Calculated properties

Q: What does MN15-L give for S(N) (site 6 of 8) in trigonal ZrTa4Nb3N8 (zirconium tantalum niobium nitride) (space group P3m1, #156) (doped with 12.5% sulfur)?
A: The D(E) averaged from about 0.4 eV below to about 0.4 eV above EF is 0.329 states/eV per atom.

Q: What does PBEsol give for neutral Rb(i) in trigonal Rb2TcF6 (rubidium technetium fluoride) (space group P-3m1, #164) (27 atoms/cell) (remark: doubtful: the average over energy may be far from the value at the Fermi level itself, and can even change the other way)?
A: The D(E) averaged from about 0.4 eV below to about 0.4 eV above EF is 0.898 states/eV per atom.

Task: estimate the PBEsol result for Zr(Pd) in CsCl-type AlPd (1 out of 16).
Answer: D(E) averaged from about 0.4 eV below to about 0.4 eV above EF 0.426 states/eV per atom

Task: estimate the LDA result for a neutral Cu-on-Zn antisite (13-fold site) in Au2CuZn4 (space group R-3m) (28-atom cell) (remark: doubtful).
Answer: D(E) averaged from about 0.4 eV below to about 0.4 eV above EF 0.240 states/eV per atom

Q: What does LDA give for Hf(Nb) (site 2 of 2) in rhombohedral Ta2Nb2TiC5 (tantalum niobium titanium carbide) (space group R3m, #160) (1 out of 8)?
A: The D(E) averaged from about 0.4 eV below to about 0.4 eV above EF is 0.327 states/eV per atom.

Q: What does HSE06 give for monoclinic InAuAs2 (indium gold arsenide) (space group C2/m, #12)?
A: The D(E) averaged from about 0.4 eV below to about 0.4 eV above EF is 0.202 states/eV per atom.

Q: What does r²SCAN+rVV10 give for Hf3Te2 (space group I4/mmm)?
A: The D(E) averaged from about 0.4 eV below to about 0.4 eV above EF is 0.478 states/eV per atom.

Task: estimate the r2SCAN result for Pt(Ti) in beta-AuTi3 (1 out of 24).
Answer: D(E) averaged from about 0.4 eV below to about 0.4 eV above EF 0.927 states/eV per atom

Q: What does HSE06 give for neutral B(i) in monoclinic Ag4GaSn intermetallic (space group C2/m, #12) (24 atoms/cell)?
A: The D(E) averaged from about 0.4 eV below to about 0.4 eV above EF is 0.257 states/eV per atom.

Task: estimate the PBEsol result for Cu(Rh) (next to 2 Al and 10 Rh) in cubic Rh7Al intermetallic (space group Fm-3m, #225) (1 out of 28).
Answer: D(E) averaged from about 0.4 eV below to about 0.4 eV above EF 0.993 states/eV per atom

Q: What does r2SCAN give for neutral Sc(Zr) in monoclinic ScZr4 intermetallic (space group C2/m, #12) (30 atoms/cell)?
A: The D(E) averaged from about 0.4 eV below to about 0.4 eV above EF is 1.377 states/eV per atom.

Q: What does PBEsol give for tetragonal Al2NiCo2IrTi2 (space group P-4m2, #115) (remark: doubtful: the average over energy may be far from the value at the Fermi level itself, and can even change the other way)?
A: The D(E) averaged from about 0.4 eV below to about 0.4 eV above EF is 0.635 states/eV per atom.

Task: estimate the PBEsol result for neutral C(Ge) (site 1 of 4) in monoclinic Ge2Si3C2 (space group Cm, #8) (42 atoms/cell).
Answer: D(E) averaged from about 0.4 eV below to about 0.4 eV above EF 0.152 states/eV per atom

Task: estimate the HSE12s result for neutral V(Ge) in orthorhombic Ba2Rh5Ge4 (barium rhodium germanide) (space group Fmmm, #69) (33 atoms/cell).
Answer: D(E) averaged from about 0.4 eV below to about 0.4 eV above EF 0.306 states/eV per atom

Task: estimate the PBEsol result for neutral Rh(Ni) in tetragonal Ir2RhCo4Ni intermetallic (space group P4/mmm, #123) (32 atoms/cell).
Answer: D(E) averaged from about 0.4 eV below to about 0.4 eV above EF 1.508 states/eV per atom, spin polarisation near the Fermi level -6.08 %, total spin moment per cell 18.07 Bohr magnetons and largest local magnetic moment (spin contribution) 0.998 Bohr magnetons

Q: What does HISS give for hexagonal Ti4GeN3 (space group P63/mmc, #194)?
A: The D(E) averaged from about 0.4 eV below to about 0.4 eV above EF is 0.349 states/eV per atom.

Q: What does HSE06 give for monoclinic Ir7NiSn2Ge2 (iridium nickel tin germanide) (space group Cm, #8)?
A: The D(E) averaged from about 0.4 eV below to about 0.4 eV above EF is 0.422 states/eV per atom.

Q: What does HSE06 give for orthorhombic WPt2 intermetallic (space group Immm, #71)?
A: The D(E) averaged from about 0.4 eV below to about 0.4 eV above EF is 0.407 states/eV per atom.

Q: What does r2SCAN give for Sb substituting for Cr in Cr (space group Im-3m) (1 in 32)?
A: The D(E) averaged from about 0.4 eV below to about 0.4 eV above EF is 0.650 states/eV per atom.

Q: What does PBEsol give for Se(Cl) in orthorhombic AgRb2Br3Cl (space group Amm2, #38) (doped with 25% selenium)?
A: The D(E) averaged from about 0.4 eV below to about 0.4 eV above EF is 0.362 states/eV per atom.

Task: estimate the vdW-DF2 result for Bi(Zr) (site 2 of 2) in triclinic CaSc2Zr3N6 (calcium scandium zirconium nitride) (space group P-1, #2) (1 out of 9).
Answer: D(E) averaged from about 0.4 eV below to about 0.4 eV above EF 0.201 states/eV per atom

Q: What does LDA give for In(Mo) (next to 6 Se) in trigonal Mo3NbSe4Te4 (space group P3m1, #156) (1 out of 9)?
A: The D(E) averaged from about 0.4 eV below to about 0.4 eV above EF is 0.550 states/eV per atom.

Task: estimate the HISS result for neutral P(As) in triclinic Y6As2PTe3 (space group P-1, #2) (36 atoms/cell).
Answer: D(E) averaged from about 0.4 eV below to about 0.4 eV above EF 0.295 states/eV per atom

Task: estimate the r2SCAN result for Cd substituting for Pd (next to 8 Pd and 4 Ta) in TaPd6Bi (space group P4/mmm) (1 in 24).
Answer: D(E) averaged from about 0.4 eV below to about 0.4 eV above EF 0.590 states/eV per atom

Task: estimate the LDA result for monoclinic ordered Ba0.75Ca0.25 (space group C2/m, #12).
Answer: D(E) averaged from about 0.4 eV below to about 0.4 eV above EF 1.443 states/eV per atom

Q: What does r²SCAN+rVV10 give for neutral V(Mg) (next to 12 Mg) in hexagonal Mg14SiSb (space group P-6m2, #187) (32 atoms/cell)?
A: The D(E) averaged from about 0.4 eV below to about 0.4 eV above EF is 0.363 states/eV per atom.

Q: What does vdW-DF-cx give for rhombohedral MgLu2Ni9 intermetallic (space group R3m, #160)?
A: The D(E) averaged from about 0.4 eV below to about 0.4 eV above EF is 1.072 states/eV per atom, the spin polarisation near the Fermi level is -2.16 % and the largest local magnetic moment (spin contribution) is 0.030 Bohr magnetons.

Q: What does LDA give for Si substituting for Pd (site 2 of 2) in TiAl3-type Pd3In (space group I4/mmm) (1 in 24)?
A: The D(E) averaged from about 0.4 eV below to about 0.4 eV above EF is 0.448 states/eV per atom.

Task: estimate the vdW-DF-cx result for Zn substituting for Cu in LaCu2Sb2S2O4 (space group Fmmm) (1 in 6).
Answer: D(E) averaged from about 0.4 eV below to about 0.4 eV above EF 0.297 states/eV per atom

Q: What does PBEsol give for a neutral yttrium antisite on the radium site in MoO6Ra2Y (space group #225) (supercell size: 30 atoms)?
A: The D(E) averaged from about 0.4 eV below to about 0.4 eV above EF is 0.434 states/eV per atom.

Q: What does HSE06 give for tetragonal SrLa2Ag intermetallic (space group P4mm, #99)?
A: The D(E) averaged from about 0.4 eV below to about 0.4 eV above EF is 0.997 states/eV per atom.

Q: What does MS-B86bl give for neutral Vac(Ta) (site 2 of 4) in trigonal Ta4V2C3 (tantalum vanadium carbide) (space group P3m1, #156) (36 atoms/cell)?
A: The D(E) averaged from about 0.4 eV below to about 0.4 eV above EF is 0.500 states/eV per atom.